Computed values

Crystal	Space group	Case	Theory	Remark	Ionisation energy [eV]
ordered Cs0.2K0.8H(1 1 0) surface	C2/m	11.5 Å film	DFT-r2SCAN	-	3.46
titanium diselenide(0 0 1) surface	Fd-3m	12.6 Å film	DFT-HSE06	-	5.71
Ag2TeI4(1 0 0) surface	I4/m	12.0 Å film	DFT-PBEsol	-	5.97
Sr2In2O5(1 0 0) surface	C2/m	14.4 Å film	DFT-PBEsol	-	4.11
Rb2Pd3S4(0 1 0) surface	Fddd	5.4 Å film	DFT-r2SCAN	-	3.65
hafnium triselenide	P21/m	sheet, 1 layer	mBEEF	-	5.79
SrYSe2F	P4/nmm	(100) surface, 8.1 Å film	DFT-r2SCAN	-	4.86
Cu2ZnSiO4	C2/m	(010) surface, 5.6 Å film	r²SCAN+rVV10	-	5.21
ordered Sc0.5In0.25Al0.25N(1 1 0) surface	P4/mmm	11.1 Å film	DFT-HSE06	-	4.40
MnTeMoO6	-	sheet	HSE03	-	7.11
CaTlSbCl6	P312	(11-20) surface, 3.5 Å film	DFT-PBEsol	-	6.62
Al3P2Sb(1 0 0) surface	Imm2	12.1 Å film	mTASK	-	5.66
AsP3	Cm	sheet, 2 layers	r²SCAN+rVV10	doubtful	5.95
Cd2HgS2Te(1 0 0) surface	I-4m2	8.6 Å film	vdW-DF3-opt1	-	5.46
Pb2CdSeTe2(1 1 0) surface	C2/m	8.3 Å film	DFT (LDA)	-	5.02
BeZnS2	-	(11-20) film, about 7 Å thick ({110} on the underlying cubic axes), with O for the outermost S	DFT-HSE06	-	6.65